Simulation summary

Crystal	Symmetry	Theory	DOS within ~0.4 eV of E$_F$ [states/eV per atom]	Degree of spin polarisation around E$_F$ [%]	Largest atomic spin magnetic moment [μ_B]
Ti$_2$BiAlO$_6$	R3, rhombohedral	DFT-PBE	0.440	45.62	0.688